Calculated properties

Within r2SCAN on HSE06 geometries, Au on Si's site next to interstitial H in diamond cubic Si in Fd-3m (charge 0, spin 1, about Cs symmetry, nucleus: Si with 4 Si at 2.36 Å, 5.97 Å from the atom with the most spin, mean of 2 alike) (remark: the ground state is unsure; the isotropic part lacks core polarization) is found to have a ²⁹Si a$_{iso}$ of -12.9 MHz and a ²⁹Si anisotropic HFCC A$_{aniso}$ (A∥ = A$_{iso}$ + 2A_aniso) of -2.39 MHz.
Within DFT-HSE06, the As-O pair ($\mathrm{As_{Si}}$–$\mathrm{O_{C}}$) in 4H-CSi (4H polytype, charge +2, spin 1/2, on the hexagonal site of C and the quasi-cubic site of Si, about Cs symmetry, nucleus: Si with 4 C at 1.86 to 1.89 Å, 2.97 Å from the atom with the most spin, mean of 2 alike) (remark: the isotropic part lacks core polarization) is found to have a ²⁹Si a$_{iso}$ of -29.9 MHz and a ²⁹Si anisotropic HFCC A$_{aniso}$ (A∥ = A$_{iso}$ + 2A_aniso) of -3.29 MHz.